Computed values

Task: estimate the r²SCAN + Boltzmann transport result for bcc-W(100) + 1 Si adatom/cell (161 Å² surface supercell) (remark: this method missed its lab check; the bare face reconstructs in this cell).
Answer: diffusivity of surface scattering, 1 - p (0 if perfectly specular) 0.641, slope of film resistivity versus inverse thickness per surface, thick-film limit 12.47 μΩ cm nm, σ$_{d}$ (diffuse scattering, per defect) 34.5 Å² and resistivity-thickness product increment from surface defects, per unit areal density (1 nm⁻²), referenced to the clean surface 6.71 μΩ cm nm

Task: estimate the PBEsol + Boltzmann transport result for fcc-Rh(111) with post-deposition-annealed O, 14.0 atoms/nm² placed at random (configurational average (2 samples), supercell area A = 100 Å²) (remark: the same calculation in r2SCAN missed its lab check; some of the deposited atoms didn't stay).
Answer: diffusivity of surface scattering, 1 - p (0 if perfectly specular) 0.892 and slope of film resistivity versus inverse thickness per surface, thick-film limit 4.66 μΩ cm nm

Q: What does LAK + Boltzmann transport give for NiSi(010) surface, MnP prototype, beneath a thin TiN film quenched from the melt (44 atoms/nm² layer, averaged over 2 samples, 114 Å² surface cell) (remark: the same calculation in r2SCAN missed its lab check on pure metals; a learned potential made the layer; so thin a layer can crystallize, which makes the result depend on the cell; a lower electronic state was found but not used)?
A: The diffusivity of surface scattering, 1 - p (0 if perfectly specular) is 0.903, the thickness-normalized surface resistivity contribution, Δρ·t per surface, thick film, current-direction average is 19.65 μΩ cm nm, the thickness-normalized surface resistivity contribution, Δρ·t per surface, thick film, [100] current direction is 15.36 μΩ cm nm and the thickness-normalized surface resistivity contribution, Δρ·t per surface, thick film, [001] current direction is 23.94 μΩ cm nm.

Q: What does PBEsol + Boltzmann transport give for Cu3Au-type Al$_{3}$Zr(111) with one adsorbed nitrogen atom per surface cell (116 Å² surface supercell) (remark: the same calculation in r2SCAN missed its lab check on pure metals; a wider cell would probably scatter more)?
A: The diffusivity of surface scattering, 1 - p (0 if perfectly specular) is 0.605, the slope of film resistivity versus inverse thickness per surface, thick-film limit is 10.43 μΩ cm nm, the σ$_{d}$ (diffuse scattering, per defect) is 10.6 Å² and the resistivity-thickness product increment from surface defects, per unit areal density (1 nm⁻²), referenced to the clean surface is 1.82 μΩ cm nm.

Q: What does PBEsol + Boltzmann transport give for Al-terminated CsCl-type NiAl(100) with 7.6 F atoms per nm², deposited at random and annealed (mean of 2 samples, 131 Å² surface cell) (remark: the same calculation in r2SCAN missed its lab check on pure metals)?
A: The diffusivity of surface scattering, 1 - p (0 if perfectly specular) is 0.524 and the slope of film resistivity versus inverse thickness per surface, thick-film limit is 6.01 μΩ cm nm.

Q: What does PBEsol + Boltzmann transport give for CsCl-type RuSi(110) under a thin melt-quenched SiO2 layer (layer of 37 atoms per nm², mean of 2 samples, 96 Å² surface cell) (remark: the same calculation in r2SCAN missed its lab check on pure metals; a learned potential made the layer; a wider cell would probably scatter more)?
A: The diffusivity of surface scattering, 1 - p (0 if perfectly specular) is 0.523, the thickness-normalized surface resistivity contribution, Δρ·t per surface, thick film, current-direction average is 16.23 μΩ cm nm, the thickness-normalized surface resistivity contribution, Δρ·t per surface, thick film, [001] current direction is 13.63 μΩ cm nm and the thickness-normalized surface resistivity contribution, Δρ·t per surface, thick film, [1$\bar{1}$0] current direction is 18.83 μΩ cm nm.

Q: What does PBEsol + Boltzmann transport give for fcc Al(100) with one adsorbed H atom per cell (128 Å² surface cell) (remark: the same calculation in r2SCAN missed its lab check)?
A: The diffusivity of surface scattering, 1 - p (0 if perfectly specular) is 0.163, the slope of film resistivity versus inverse thickness per surface, thick-film limit is 1.73 μΩ cm nm, the σ$_{d}$ (diffuse scattering, per defect) is 11.8 Å² and the resistivity-thickness product increment from surface defects, per unit areal density (1 nm⁻²), referenced to the clean surface is 1.25 μΩ cm nm.

Task: estimate the LAK + Boltzmann transport result for clean Zr-terminated Zr$_{4}$Al$_{3}$(10$\bar{1}$0) surface (P6/mmm) (slab cut with (Al) as the second layer, 0.79 Å beneath the top one, primitive surface mesh) (remark: the same calculation in r2SCAN missed its lab check on pure metals).
Answer: diffusivity of surface scattering, 1 - p (0 if perfectly specular) 0.246, thickness-normalized surface resistivity contribution, Δρ·t per surface, thick film, current-direction average 7.16 μΩ cm nm, thickness-normalized surface resistivity contribution, Δρ·t per surface, thick film, [0001] current direction 1.05 μΩ cm nm, thickness-normalized surface resistivity contribution, Δρ·t per surface, thick film, [1$\bar{2}$10] current direction 13.28 μΩ cm nm, degree of diffuse electron scattering 1 - p without relaxation (0 when purely specular) 0.192 and dρ/d(1/t) per surface in the thick-film limit for specularity parameter p = 0 29.07 μΩ cm nm

Q: What does r²SCAN + Boltzmann transport give for clean Si-terminated MoSi$_{2}$(101) surface (C11b) (slab cut with (Si) as the second layer, 0.98 Å beneath the top one, primitive surface mesh) (remark: this method missed its lab check on pure metals)?
A: The diffusivity of surface scattering, 1 - p (0 if perfectly specular) is 0.544, the thickness-normalized surface resistivity contribution, Δρ·t per surface, thick film, current-direction average is 62.18 μΩ cm nm, the thickness-normalized surface resistivity contribution, Δρ·t per surface, thick film, [010] current direction is 3.38 μΩ cm nm, the thickness-normalized surface resistivity contribution, Δρ·t per surface, thick film, [10$\bar{1}$] current direction is 121.87 μΩ cm nm, the degree of diffuse electron scattering 1 - p without relaxation (0 when purely specular) is 0.544 and the dρ/d(1/t) per surface in the thick-film limit for specularity parameter p = 0 is 114.29 μΩ cm nm.

Q: What does LAK + Boltzmann transport give for hcp Ru(0001) with 7.9 F atoms per nm², deposited at random and annealed (mean of 2 samples, 101 Å² surface cell) (remark: the same calculation in r2SCAN missed its lab check)?
A: The diffusivity of surface scattering, 1 - p (0 if perfectly specular) is 0.495 and the slope of film resistivity versus inverse thickness per surface, thick-film limit is 3.55 μΩ cm nm.

Q: What does PBEsol + Boltzmann transport give for Pmmn Cu3Al(100) with 16.3 O atoms per nm², deposited at random and annealed (mean of 2 samples, 92 Å² surface cell, with the a axis shorter than b) (remark: the same calculation in r2SCAN missed its lab check on pure metals)?
A: The diffusivity of surface scattering, 1 - p (0 if perfectly specular) is 0.757, the thickness-normalized surface resistivity contribution, Δρ·t per surface, thick film, current-direction average is 12.21 μΩ cm nm, the thickness-normalized surface resistivity contribution, Δρ·t per surface, thick film, [001] current direction is 11.55 μΩ cm nm and the thickness-normalized surface resistivity contribution, Δρ·t per surface, thick film, [010] current direction is 12.87 μΩ cm nm.

Task: estimate the PBEsol + Boltzmann transport result for D513 Cu2Al3(11-20) with one adsorbed F atom per cell (142 Å² surface cell) (remark: the same calculation in r2SCAN missed its lab check on pure metals; a wider cell would probably scatter more).
Answer: diffusivity of surface scattering, 1 - p (0 if perfectly specular) 0.386, thickness-normalized surface resistivity contribution, Δρ·t per surface, thick film, current-direction average 10.38 μΩ cm nm, thickness-normalized surface resistivity contribution, Δρ·t per surface, thick film, [0001] current direction 13.84 μΩ cm nm, thickness-normalized surface resistivity contribution, Δρ·t per surface, thick film, [1$\bar{1}$00] current direction 6.87 μΩ cm nm, σ$_{d}$ (diffuse scattering, per defect) 15.5 Å² and resistivity-thickness product increment from surface defects, per unit areal density (1 nm⁻²), referenced to the clean surface 4.18 μΩ cm nm

Task: estimate the PBEsol + Boltzmann transport result for Si-terminated fluorite NiSi2(111) under a thin melt-quenched Si3N4 layer (layer of 51 atoms per nm², mean of 2 samples, cut with its top layer 0.78 Å above the next (Ni) layer, 151 Å² surface cell) (remark: the same calculation in r2SCAN missed its lab check on pure metals; a learned potential made the layer).
Answer: diffusivity of surface scattering, 1 - p (0 if perfectly specular) 0.756 and slope of film resistivity versus inverse thickness per surface, thick-film limit 21.41 μΩ cm nm

Task: estimate the LAK + Boltzmann transport result for C54 TiSi2(001) with one adsorbed Al atom per cell (157 Å² surface cell, with a the shortest axis and c the longest) (remark: the same calculation in r2SCAN missed its lab check on pure metals; the bare face reconstructs in this cell).
Answer: diffusivity of surface scattering, 1 - p (0 if perfectly specular) 0.492, thickness-normalized surface resistivity contribution, Δρ·t per surface, thick film, current-direction average 8.06 μΩ cm nm, thickness-normalized surface resistivity contribution, Δρ·t per surface, thick film, [100] current direction 8.58 μΩ cm nm, thickness-normalized surface resistivity contribution, Δρ·t per surface, thick film, [010] current direction 7.52 μΩ cm nm, σ$_{d}$ (diffuse scattering, per defect) 35.4 Å² and resistivity-thickness product increment from surface defects, per unit areal density (1 nm⁻²), referenced to the clean surface 5.80 μΩ cm nm

Q: What does r²SCAN + Boltzmann transport give for C deposited randomly on bcc Mo(110) to an areal density of 8.0 atoms nm⁻² and annealed (configurational average (2 samples), supercell area A = 112 Å²) (remark: this method missed its lab check)?
A: The diffusivity of surface scattering, 1 - p (0 if perfectly specular) is 0.754, the thickness-normalized surface resistivity contribution, Δρ·t per surface, thick film, current-direction average is 7.94 μΩ cm nm, the thickness-normalized surface resistivity contribution, Δρ·t per surface, thick film, [001] current direction is 9.25 μΩ cm nm and the thickness-normalized surface resistivity contribution, Δρ·t per surface, thick film, [1$\bar{1}$0] current direction is 6.63 μΩ cm nm.

Task: estimate the r²SCAN + Boltzmann transport result for ideal flat NiSi(010) surface in the MnP-type phase, free of adsorbates (smallest surface unit cell) (remark: this method missed its lab check on pure metals).
Answer: diffusivity of surface scattering, 1 - p (0 if perfectly specular) 0.370, thickness-normalized surface resistivity contribution, Δρ·t per surface, thick film, current-direction average 8.03 μΩ cm nm, thickness-normalized surface resistivity contribution, Δρ·t per surface, thick film, [100] current direction 5.07 μΩ cm nm, thickness-normalized surface resistivity contribution, Δρ·t per surface, thick film, [001] current direction 11.00 μΩ cm nm, degree of diffuse electron scattering 1 - p without relaxation (0 when purely specular) 0.315 and dρ/d(1/t) per surface in the thick-film limit for specularity parameter p = 0 21.69 μΩ cm nm

Q: What does LAK + Boltzmann transport give for Al-terminated L12 Al3Sc(210) with a flat, clean surface (smallest surface unit cell) (remark: the same calculation in r2SCAN missed its lab check on pure metals)?
A: The diffusivity of surface scattering, 1 - p (0 if perfectly specular) is 0.647, the thickness-normalized surface resistivity contribution, Δρ·t per surface, thick film, current-direction average is 16.55 μΩ cm nm, the thickness-normalized surface resistivity contribution, Δρ·t per surface, thick film, [001] current direction is 12.10 μΩ cm nm, the thickness-normalized surface resistivity contribution, Δρ·t per surface, thick film, [1$\bar{2}$0] current direction is 20.99 μΩ cm nm, the degree of diffuse electron scattering 1 - p without relaxation (0 when purely specular) is 0.643 and the dρ/d(1/t) per surface in the thick-film limit for specularity parameter p = 0 is 25.57 μΩ cm nm.

Task: estimate the r²SCAN + Boltzmann transport result for Al-terminated θ-CuAl2(001) under a thin melt-quenched Al2O3 layer (layer of 49 atoms per nm², mean of 2 samples, 144 Å² surface cell) (remark: this method missed its lab check on pure metals; a learned potential made the layer).
Answer: diffusivity of surface scattering, 1 - p (0 if perfectly specular) 0.736 and slope of film resistivity versus inverse thickness per surface, thick-film limit 14.64 μΩ cm nm

Task: estimate the LAK + Boltzmann transport result for Al-terminated C2/m CuAl(001) under a thin melt-quenched TiN layer (layer of 44 atoms per nm², mean of 2 samples, cut with its top layer 0.22 Å above the next (Al) layer, termination variant 1, 146 Å² surface cell, cell with β = 125°) (remark: the same calculation in r2SCAN missed its lab check on pure metals; a learned potential made the layer; the bare face reconstructs in this cell; so thin a layer can crystallize, which makes the result depend on the cell).
Answer: diffusivity of surface scattering, 1 - p (0 if perfectly specular) 0.808, thickness-normalized surface resistivity contribution, Δρ·t per surface, thick film, current-direction average 18.99 μΩ cm nm, thickness-normalized surface resistivity contribution, Δρ·t per surface, thick film, [010] current direction 15.03 μΩ cm nm and thickness-normalized surface resistivity contribution, Δρ·t per surface, thick film, [100] current direction 22.95 μΩ cm nm

Task: estimate the r²SCAN + Boltzmann transport result for fcc Al(111) under a thin melt-quenched TaN layer (layer of 43 atoms per nm², mean of 2 samples, 111 Å² surface cell) (remark: this method missed its lab check; a learned potential made the layer).
Answer: diffusivity of surface scattering, 1 - p (0 if perfectly specular) 0.947 and slope of film resistivity versus inverse thickness per surface, thick-film limit 8.97 μΩ cm nm

Q: What does r²SCAN + Boltzmann transport give for P21/m AuAl(010) roughened by a half-monolayer strip of its own atoms between two straight steps (steps about 12.7 Å apart, 160 Å² surface cell, cell with β = 92°) (remark: this method missed its lab check on pure metals)?
A: The diffusivity of surface scattering, 1 - p (0 if perfectly specular) is 0.637, the thickness-normalized surface resistivity contribution, Δρ·t per surface, thick film, current-direction average is 13.05 μΩ cm nm, the (ρ − ρ$_{bulk}$)·t per surface of a thick film (current along [100], ∥ steps) is 15.47 μΩ cm nm and the added resistivity times thickness per surface of a thick film (current perpendicular to [100], across the steps) is 10.54 μΩ cm nm.

Q: What does PBEsol+SOC + Boltzmann transport give for I4/mmm Pt2Si(112) under a thin melt-quenched TiN layer (layer of 44 atoms per nm², mean of 2 samples, 137 Å² surface cell) (remark: the same calculation in r2SCAN missed its lab check on pure metals; a learned potential made the layer; so thin a layer can crystallize, which makes the result depend on the cell)?
A: The diffusivity of surface scattering, 1 - p (0 if perfectly specular) is 0.926, the thickness-normalized surface resistivity contribution, Δρ·t per surface, thick film, current-direction average is 28.82 μΩ cm nm, the thickness-normalized surface resistivity contribution, Δρ·t per surface, thick film, [11$\bar{1}$] current direction is 26.88 μΩ cm nm and the thickness-normalized surface resistivity contribution, Δρ·t per surface, thick film, [1$\bar{1}$0] current direction is 30.79 μΩ cm nm.

Q: What does r²SCAN + Boltzmann transport give for CsCl-type RuAl(110) roughened by a compact island of about half a monolayer of its own atoms (101 Å² surface supercell) (remark: this method missed its lab check on pure metals)?
A: The diffusivity of surface scattering, 1 - p (0 if perfectly specular) is 0.747, the thickness-normalized surface resistivity contribution, Δρ·t per surface, thick film, current-direction average is 8.15 μΩ cm nm, the thickness-normalized surface resistivity contribution, Δρ·t per surface, thick film, [001] current direction is 4.12 μΩ cm nm and the thickness-normalized surface resistivity contribution, Δρ·t per surface, thick film, [1$\bar{1}$0] current direction is 12.17 μΩ cm nm.

Task: estimate the LAK + Boltzmann transport result for B20 CoSi(110)-Si surface, clean and flat (termination whose top layer sits 0.58 Å above the next (Co/Si) layer, primitive surface unit cell) (remark: the same calculation in r2SCAN missed its lab check on pure metals; leaves out conduction by topological surface states).
Answer: diffusivity of surface scattering, 1 - p (0 if perfectly specular) 0.140, thickness-normalized surface resistivity contribution, Δρ·t per surface, thick film, current-direction average 33.93 μΩ cm nm, thickness-normalized surface resistivity contribution, Δρ·t per surface, thick film, [001] current direction 39.01 μΩ cm nm, thickness-normalized surface resistivity contribution, Δρ·t per surface, thick film, [1$\bar{1}$0] current direction 28.67 μΩ cm nm, degree of diffuse electron scattering 1 - p without relaxation (0 when purely specular) 0.144 and dρ/d(1/t) per surface in the thick-film limit for specularity parameter p = 0 241.97 μΩ cm nm